monoclinic HfO2 [P21/c], Al on Hf's site next to Al on Hf's site, net spin 1 μB at charge -1 and 0 μB at charge -2, in a metastable form at charge -1
functional: DD-r2SCAN
remark: one charge is never the lowest (negative U); from an extrapolated curve; such barriers missed their lab check, and real ones can be far lower
Marcus activation energy for electron capture by the defect in charge state -1: 2.45 eV

amorphous Ga-Zn mixed oxide with a molar Ga-to-Zn ratio of 1:1, O atom (neighbours Ga at 1.87 Å (which has 4 O), Ga at 1.88 Å (3 O), Ga at 1.91 Å (4 O); 3.26 Å from the defect) at an O vacancy holding one H (charge 0; as H on metal; the missing O was bonded to 1 Ga and 2 Zn; nearest metals Zn at 1.6 Å, Ga at 1.9 Å, Zn at 1.9 Å, Ga at 3.3 Å and Ga at 3.4 Å)
functional: DFT-r2SCAN
remark: not checked against measurements; a learned potential made the glass; this form is never the stable one in HSE06
¹⁷O a$_{iso}$: -123 MHz
principal ¹⁷O HFCC (smallest in magnitude): -111 MHz
¹⁷O HFC tensor principal value of intermediate magnitude: -111 MHz
oxygen-17 principal hyperfine parameter A of largest magnitude: -147 MHz